We ran rVV10 on a two-dimensional (2D) nanosheet of Nb$_{2}$WS$_{5}$Se (Cm) (1 layer thick) (remark: doubtful) and found that its WF is 6.07 eV.